First-principles data

formula; system; functional; remark; shortest Mn-Ru distance from the solute [angstrom]; shortest Mn-N distance from the solute [angstrom]; shortest Mn-Ti distance from the solute [angstrom]; Bader charge of solute Mn [e]; local magnetic moment of the Mn solute from Hirshfeld analysis [μ_B]; Voronoi volume of the Mn solute [Å3]
Mn at the coincidence interface of Ru(0001) with TiN(001); most stable site, one solute atom per 1.01 nm², matched at 16:11 surface cells, rotated by 4.3°, TiN strained by 3.1% and -0.2%; DFT (r2SCAN); an idealized interface, with no sites tried inside the TiN; 2.53; 2.71; 2.81; 0.64; 3.42; 13.8